DFT results

gaseous InMe2I, name: iododimethylindium by ωB97M-V without VV10//ωB97X-D3(BJ) -> dipole moment μ 3.34 D
a-HfO₂ with OH coverage of 6.7 nm⁻², surface Hf atom (bonded to 6 O, and to N of the adsorbate; 3.0 Å below the adsorbate-free surface's top heavy atom) beside the adsorbed product of the step O-H* + Hf(NMe2)4 → O-Hf(NMe2)3* + HNMe2, coverage 0.84 × 10¹⁴ cm⁻² by r2SCAN ΔSCF on r2SCAN+rVV10 geometries (remark: its lab check passed, but had no case like this; one small patch, and a learned potential made the glass; the product may have lower forms; less sure for a transition metal in a compound) -> XPS chemical shift of Hf 4f7/2 from the substrate component 0.52 eV, initial-state term of ΔEB(Hf 4f7/2) relative to the substrate line 0.53 eV, final-state (screening) contribution to the Hf 4f7/2 binding energy shift from the substrate line -0.01 eV